Calculated properties

- Mg₂Ge₅ZnO₈ (space group P4mm), at the lattice parameters of Mg₂Sn₅ZnO₈: DFT-HSE06 theoretical smallest direct gap 2.224 eV
- HfSnO₄ (space group P-4m2), at a pressure of 3 GPa: MS2 theoretical smallest direct gap 2.515 eV
- AuBiOSe (space group P4/nmm): HSE12 theoretical smallest direct gap 1.257 eV
- BaTl₂Se₂O₈ (space group R-3m), +5.4% shear, axes [0001] and [11-20]: DD-r2SCANH theoretical smallest direct gap 6.949 eV
- ZrPt₂S₄Te₂ (space group C2/m): DFT-HSE06 theoretical smallest direct gap 0.600 eV
- RbYbSe2 (space group P63/mmc): PBE0 (remark: 4f levels left out) theoretical smallest direct gap 4.289 eV
- LiICl2 (space group P63/mmc): TASK theoretical smallest direct gap 1.824 eV
- Hf₂Zr₂Se₇Te (space group Pm), +1.5% [100] uniaxial strain, lateral dimensions fixed: HSE06+D3 theoretical smallest direct gap 0.524 eV, energy relative to the unstrained cell 1.929 meV/atom, uniaxial stress, positive in tension 1.598 GPa
- In₄GaB₂P₇ (space group Imm2), (010)-plane biaxial strain: +3%, cell clamped out of plane: SCAN theoretical smallest direct gap 0.652 eV
- HgMgTe2 (space group P3m1): DFT-HSE06 theoretical smallest direct gap 1.029 eV, median energy of the optical transitions 4.297 eV
- H₄Hg₂N₂BrCl (space group Pmm2), biaxial ε_∥ = -1.2%, (001) plane: DD-r2SCANH theoretical smallest direct gap 4.661 eV
- NOBrF4 (space group I4cm), at 1 GPa: AK13 theoretical smallest direct gap 1.617 eV
- Zn₂HgS₂Te (space group I-4m2), at a pressure of 3 GPa: DFT-HSE06 theoretical smallest direct gap 1.453 eV, hole mass (harmonic mean over directions) 0.263 m_e
- Sn₂HfF₈ (space group C2/m), (001)-plane biaxial strain: +1.5%, cell clamped out of plane: evGW0@r2SCAN theoretical smallest direct gap 7.002 eV
- Cs₃Rb₃Bi₂ (space group P3m1), biaxial ε_∥ = -1.6%, (0001) plane: DFT-HSE06 theoretical smallest direct gap 0.498 eV, energy relative to the unstrained cell 1.661 meV/atom, mean in-plane stress, positive in tension -0.388 GPa
- HfSnS₄ (space group P-3m1), at the lattice parameters of HfTiS₄: r2SCAN+D3(BJ) theoretical smallest direct gap 1.708 eV